Calculations on La$_{2}$S$_{2}$Se (P$\bar{3}$m1, no. 164) with PBE+SOC yield a hole conductivity effective mass (directional harmonic mean) of 1.734 m_e. With GGA-PBE, we obtain for ordered Mg$_{0.5}$Zn$_{0.5}$O (Cm, no. 8) (remark: doubtful) a hole conductivity effective mass (directional harmonic mean) of 0.952 m_e.